{"formula": "monoclinic BGa3N8Sc4", "sg": "Pm", "xc": "DFT-PBE", "volume [Å³ per atom]": 12.4}
{"formula": "tetragonal GePt2SiTi2", "sg": "P-4m2", "xc": "DFT-PBEsol", "volume [Å³ per atom]": 16.9}